With a constant relaxation time in r2SCAN with spin-orbit coupling, we obtain for SnIrZrLi (F-43m) (temperature: 300, doping: 20) a S (n-type, 10²⁰ cm⁻³, 300 K, constant τ) of -349 uV/K and a p-type Seebeck coefficient S (CRTA, p = 10²⁰ cm⁻³, T = 300 K) of 235 uV/K.